Calculated properties

rigid-ion Morse (force field) gives MgZnGe2O6 (R3) (+4.5% biaxial strain in the (0001) plane) an energy relative to the unstrained cell of 54.76 meV/atom and a mean in-plane stress, positive in tension of 18.64 GPa.